{"compound": "Ga2 Ge1 S1(103) surface", "space_group": "I4̄2d, #122", "method": "r²SCAN+rVV10", "surface energy [J/m²]": 0.90}
{"compound": "Ca2ZnGa3", "space_group": "Cm", "method": "r2SCAN", "ratio of the second-greatest to the greatest of the three principal plasma energies": 0.88, "share of sunlight that a flat surface absorbs [%]": 45, "transmittance of daylight through a film 10 nm thick [%]": 16, "plasmonic quality −ε1/ε2 at 633 nm": 0.00, "reflectance at 633 nm [%]": 53, "contrast of the reflectance between polarisations at 633 nm [points]": 5}
{"compound": "Pt1 Si2 Zr2", "space_group": "C2/m, #12", "method": "r2SCAN", "energy of formation [eV per atom]": -1.09}
{"compound": "Ti4CN", "space_group": "P21/c", "method": "r2SCAN", "shear modulus [GPa]": 128, "Young's modulus [GPa]": 318}
{"compound": "Cl1 In5 S5", "space_group": "P2₁/m, #11", "method": "r2SCAN", "bulk modulus [GPa]": 38}
{"compound": "Cs1 Pt1 Tl4", "space_group": "Pmma, #51", "method": "r2SCAN", "spin polarisation of the current, negative for the minority spin [%]": 0.00, "lowest plasma frequency of any direction [eV]": 1.66, "highest plasma frequency of any direction [eV]": 3.36, "resistivity times mean free path [10⁻¹⁶ Ω m²]": 31.6, "resistivity times mean free path, along the best axis [10⁻¹⁶ Ω m²]": 23.7, "resistivity times mean free path, along the worst axis [10⁻¹⁶ Ω m²]": 68.2}
{"compound": "Li1 Lu1 S2", "space_group": "R3̄m, #166", "method": "r2SCAN", "energy of formation [eV per atom]": -2.09}
{"compound": "Cu2ZnSiTe2S2", "space_group": "P1", "method": "r2SCAN", "shear modulus [GPa]": 33, "Young's modulus [GPa]": 84}
{"compound": "Ag2 Ga1 In1 O4", "space_group": "P3̄m1, #164", "method": "r2SCAN", "energy of formation [eV per atom]": -1.28}
{"compound": "Pd5 Sb3 Sr2(011) surface", "space_group": "Ibam, #72", "method": "r2SCAN", "work function [eV]": 4.00}
{"compound": "Mg2CdO3", "space_group": "P-3m1", "system": "(10-12) surface", "method": "r2SCAN", "surface energy [J/m²]": 0.88}
{"compound": "nickel (Ni)", "method": "r2SCAN", "redness a* less yellowness b*": -0.5}
{"compound": "CuHg2AlTe4", "space_group": "I-4", "system": "temperature: 300, bands: hse06, carriers: holes, doping: 19", "method": "phonons at Γ and the response to a field (r²SCAN+rVV10)", "static permittivity, as AMSET was given it": 16.9, "polar phonon's effective energy [meV]": 12}
{"compound": "O24 P6 Sn3 W1", "space_group": "R3, #146", "method": "G0W0 from r²SCAN", "calculated excess of the least direct gap over the band gap by G0W0, before the exciton [eV]": 0.04}
{"compound": "N3 P1 Zn2", "space_group": "Cmc2₁, #36", "method": "r²SCAN+rVV10", "energy of formation [eV per atom]": -0.60}
{"compound": "holmium oxysulfate (Ho₂O₂(SO₄))", "space_group": "C2/c, #15", "system": "(110) surface", "method": "r2SCAN", "surface energy [J/m²]": 0.95}